Within r2SCAN, Au2GeSb (Pmmn) is found to have a mean Bader basin volume (Au) of 22.1 Å³, a mean Bader basin volume (Ge) of 17.8 Å³ and a mean Bader basin volume (Sb) of 24.8 Å³.

ScTaAl (P4/nmm) was studied in r2SCAN, where its nearest neighbours (Ta–Al) equals 2.81 Å and its nearest neighbours (Sc–Al) equals 2.88 Å.